V_Au[0] (next to 4 O) in monoclinic AuO (space group #15) (32-atom host supercell) was studied in AM05, where its electronic DOS in a window of about ±0.4 eV centered on the Fermi energy equals 0.333 states/eV per atom.

monoclinic Ta7Se12 (space group #12) was studied in optB88-vdW, where its electronic DOS in a window of about ±0.4 eV centered on the Fermi energy equals 0.500 states/eV per atom.

Within TM, Si_i[0] in hexagonal Mg15Si (space group #187) (48-atom host supercell) is found to have an electronic DOS in a window of about ±0.4 eV centered on the Fermi energy of 0.405 states/eV per atom.

Within LDA, tetragonal CuSbAs2 (space group #122) is found to have an electronic DOS in a window of about ±0.4 eV centered on the Fermi energy of 0.226 states/eV per atom.

Sn_Al in orthorhombic Mn4AlGe (space group #26) (substitution level 1/4) was studied in GGA-PBEsol (remark: doubtful: it relaxed to a cell whose proportions differ from the given one's by over 8%), where its electronic DOS in a window of about ±0.4 eV centered on the Fermi energy equals 0.892 states/eV per atom, its spin polarisation in the vicinity of the Fermi level equals 11.59 %, its net spin magnetization integrated over the cell equals 29.85 Bohr magnetons and its max. atomic spin moment m_s equals 2.104 Bohr magnetons.

Within HISS, Cu substituting for Pt in Pt4Ag5 (space group I4/mmm) (1 in 12) is found to have an electronic DOS in a window of about ±0.4 eV centered on the Fermi energy of 0.317 states/eV per atom.

Within optPBE-vdW, orthorhombic Sr4Cu3NiGe2Si2 (space group #42) is found to have an electronic DOS in a window of about ±0.4 eV centered on the Fermi energy of 0.606 states/eV per atom.

Within HSE12s, cubic Sr2InSn (space group #225) is found to have an electronic DOS in a window of about ±0.4 eV centered on the Fermi energy of 0.536 states/eV per atom.